- L12 Co3V: MS-B86bl near-Fermi-level density of states (DOS, window half-width ≈ 0.2 eV) 0.588 states/eV per atom, mean magnitude of the group velocity on the Fermi surface 3.201 10⁵ m/s
- Mo3Ti2Zr2N7 in R3m: optPBE-vdW near-Fermi-level density of states (DOS, window half-width ≈ 0.4 eV) 0.518 states/eV per atom
- ordered CdS0.4Se0.6 in I4/mmm, -3.6% [001] uniaxial strain, lateral dimensions fixed: WC near-Fermi-level density of states (DOS, window half-width ≈ 0.2 eV) 0.238 states/eV per atom, strain-induced change in total energy 14.57 meV/atom, stress along the uniaxial loading direction (positive for tension) -6.524 GPa
- RuCo2Ni in Cm, +3% biaxial strain in the (010) plane: r2SCAN near-Fermi-level density of states (DOS, window half-width ≈ 0.2 eV) 1.029 states/eV per atom, mean magnitude of the group velocity on the Fermi surface 2.815 10⁵ m/s, spin polarisation near the Fermi level -51.23 %, largest single-site spin moment (m_max) 1.987 μ_B
- Cu4AgCo3 in P2/m: PET-OMat-S (machine-learned potential) GH 54.81 GPa, Young's modulus (Voigt–Reuss–Hill average) 146.2 GPa, Poisson's ratio from the Hill-averaged bulk and shear moduli 0.333, longitudinal sound velocity vl (polycrystalline) 4.901 km/s, S-wave velocity of the polycrystalline material 2.451 km/s, elastic-constant Debye temperature TD 355.0 K
- Al4GaN2P3 in R3m, (10-10) plane strained biaxially by +1.6%: PBEsol average volume per atom 17 Å3/atom
- CuCo3CaB in P6/mmm: rMS-RPBEl magnetic moment 0.4 μB per atom
- ordered Sn0.25Ge0.75S in Pmmm: MS2 near-Fermi-level density of states (DOS, window half-width ≈ 0.2 eV) 0.028 states/eV per atom